Computed values

[r2SCAN] a Si dangling bond (backed by three N) with Sb in place of the Si near the interface of Si3N4 on the polar faces of Al0.25Ga0.75N, 5.1 Å into the amorphous Si3N4 from interface 2, the N face, (000-1), of Al0.25Ga0.75N against Si3N4 (remark: one site in one model; one charge is only metastable; the same calculation in HSE06 missed its lab check): -1/-2 trap level above the Al0.25Ga0.75N valence band edge = 3.04 eV
[HISS] O vacancy with 2 N in place of 2 O beside it near the interface of Al2O3 on Al0.25Ga0.75N(0001), amorphous Al2O3 on Al0.25Ga0.75N(0001) (Ga face), interface no. 1, 0.8 Å from the interface into the Al2O3 (remark: one site in one model; the glass itself may hold the carrier; the same calculation in HSE06 missed its lab check): +4/+3 trap level above the Al0.25Ga0.75N valence band edge = 0.35 eV
[HSE06] Al vacancy near the interface of a SiO2 layer on the polar faces of Al0.25Ga0.75N, 3.9 Å deep in Al0.25Ga0.75N from interface 2, the N-polar (000-1) face of Al0.25Ga0.75N in contact with SiO2, 4-fold N coordinated (remark: one site in one model; a metastable level; the defect moves or rebonds away from this site; not converged with the cell's size; this method missed its lab check): +3/+2 trap level above the Al0.25Ga0.75N valence band edge = 1.22 eV, depth of the (+3/+2) level below the Al0.25Ga0.75N conduction band minimum = 2.50 eV, (+3/+2) charge transition level above the VBM of amorphous SiO2 = 2.15 eV, depth of the (+3/+2) defect level below the conduction band edge of amorphous SiO2 = 5.32 eV